Simulation summary

According to HSE06, an F-decorated O vacancy near the Al$_2$O$_3$ interface on the In-terminated InP(001) surface (0.1 Å into the amorphous Al2O3 from interface 1, the upper cation-terminated (001) face of InP against Al2O3) (remark: one site in one model; this method missed its lab check) has a one third of the trace of the 115In hyperfine tensor A, atom with the most spin, charge state 0 of 6522.6 MHz.